First-principles data

## UCe$_{2}$Na$_{2}$S$_{6}$ (C2/m)
r2SCAN+rVV10 results
electron density of states mass: 3.3 m_e
effective density of conduction states at 300 K: 1.5e+20 per cm³
distance to the next conduction band of its spin: 0.11 eV
distance to the conduction bottom of the other spin: 0.65 eV
hole mass: 43 m_e
hole density of states mass: 14 m_e

## NbSrCsS$_{4}$ (P2$_{1}$/m)
r2SCAN+rVV10 results
electron density of states mass: 1.9 m_e
effective density of conduction states at 300 K: 6.5e+19 per cm³
distance to the next conduction band: 0.23 eV
hole mass: 1.5 m_e
hole density of states mass: 3.6 m_e
effective density of valence states at 300 K: 1.7e+20 per cm³

## ReC$_{2}$O$_{2}$I$_{2}$ (R$\bar{3}$)
r2SCAN+rVV10 results
electron density of states mass: 3.9 m_e
effective density of conduction states at 300 K: 1.9e+20 per cm³
distance to the next conduction band of its spin: 0.05 eV
hole mass: 4.9 m_e
hole density of states mass: 4.3 m_e
effective density of valence states at 300 K: 2.2e+20 per cm³

## AgLi$_{4}$Cl$_{5}$ (P3m1)
DFT-r2SCAN results
electron density of states mass: 0.82 m_e
effective density of conduction states at 300 K: 1.9e+19 per cm³
distance to the next conduction band: 0.66 eV
hole mass: 4.4 m_e
hole density of states mass: 3.8 m_e
effective density of valence states at 300 K: 1.9e+20 per cm³

## C$_{12}$H$_{12}$CrO$_{6}$ (R3c)
r2SCAN+rVV10 results
electron density of states mass: 17 m_e
effective density of conduction states at 300 K: 1.7e+21 per cm³
distance to the next conduction band: 0.00 eV
hole density of states mass: 25 m_e
effective density of valence states at 300 K: 3.1e+21 per cm³
distance to the next valence band: 0.00 eV

## Ac$_{2}$CeNa$_{3}$Se$_{6}$ (C2/m)
r2SCAN+rVV10 results
electron density of states mass: 17 m_e
effective density of conduction states at 300 K: 1.8e+21 per cm³
distance to the next conduction band of its spin: 0.00 eV
hole density of states mass: 23 m_e
effective density of valence states at 300 K: 2.7e+21 per cm³
distance to the next valence band of its spin: 1.43 eV

## YAuSe2 (P-421m)
DFT-r2SCAN results
electron density of states mass: 0.23 m_e
effective density of conduction states at 300 K: 2.7e+18 per cm³
distance to the next conduction band: 1.29 eV
hole mass: 0.67 m_e
hole density of states mass: 1.1 m_e
effective density of valence states at 300 K: 2.9e+19 per cm³

## GaBiSr$_{2}$O$_{6}$ (I4/m)
DFT-r2SCAN results
electron density of states mass: 0.34 m_e
effective density of conduction states at 300 K: 5e+18 per cm³
hole mass: 2.2 m_e
hole density of states mass: 9.3 m_e
effective density of valence states at 300 K: 7.1e+20 per cm³
distance to the next valence band: 0.00 eV

## Be$_{2}$ZnS$_{3}$ (Fdd2)
DFT-r2SCAN results
electron density of states mass: 0.44 m_e
effective density of conduction states at 300 K: 7.3e+18 per cm³
distance to the next conduction band: 0.94 eV
hole mass: 0.78 m_e
hole density of states mass: 1.6 m_e
effective density of valence states at 300 K: 5e+19 per cm³

## AlS (Imm2)
DFT-r2SCAN results
electron density of states mass: 0.82 m_e
effective density of conduction states at 300 K: 1.9e+19 per cm³
distance to the next conduction band: 2.38 eV
hole mass: 1.1 m_e
hole density of states mass: 3.2 m_e
effective density of valence states at 300 K: 1.4e+20 per cm³

## BaSb (P$\bar{6}$m2)
r2SCAN+rVV10 results
electron density of states mass: 0.38 m_e
effective density of conduction states at 300 K: 5.8e+18 per cm³
distance to the next conduction band: 2.22 eV
hole mass: 0.76 m_e
hole density of states mass: 1.2 m_e
effective density of valence states at 300 K: 3.5e+19 per cm³

## NH$_{4}$LaCl$_{4}$ (I4$_{1}$/a)
DFT-r2SCAN results
electron density of states mass: 47 m_e
effective density of conduction states at 300 K: 8e+21 per cm³
distance to the next conduction band: 0.00 eV
hole mass: 1.6 m_e
hole density of states mass: 1.9 m_e
effective density of valence states at 300 K: 6.5e+19 per cm³